DFT results

monoclinic rubidium tantalate, point defect Hf_Ta, Wyckoff position 4h (0, 0.19, 0.5) by HSE → transition level above valence band (0/-1) 0.80 eV, transition level below conduction band (0/-1) 4.33 eV
Ag2 Ga1 Sc1 Se4 [I-4], (101) surface, terminated by Se over Ga, from the bulk band edges by r2SCAN+rVV10 → ionization potential 6.2 eV
Mg1 O4 Zn3 [Pmn2₁], point defect Cl_O, 2a site (0, 0.17, 0.62), most favorable growth conditions for the defect by r2SCAN with HSE06 band edges → formation energy with Fermi level in mid gap -0.18 eV
baddeleyite (zirconium(IV) oxide), (Ge_Zr + Ge_Zr) complex by HSE → metastable transition level above valence band (-3/-4) 3.78 eV, metastable transition level below conduction band (-3/-4) 1.43 eV
Cu₃VSe₄ (copper vanadium selenide) [P-43m], point defect Cuᵢ by r2SCAN with HSE06 band edges → unpaired electrons (charge +1) 0.00, unpaired electrons (charge 0) 1, unpaired electrons (charge -1) 2
cubic strontium zirconium trioxide, (100) surface, terminated by SrO over ZrO₂, from the bulk band edges by r²SCAN → electron affinity 0.9 eV
O12 W1 Y6 [R-3] by r²SCAN → energy above hull 0.0 meV/atom, cohesive energy 7.14 eV/atom, density 5.89 g/cm³, formation energy with spin-orbit coupling -3.624 eV/atom [lab value: formation enthalpy = -6694 kJ/mol; O12 W1 Y6 (Fm-3m): density = 6000 kg/m³]
RhPdP [Pnma], (100) surface, ending in Pd over Rh by r²SCAN → outer atoms move out from slab middle (Pd) -0.23 Å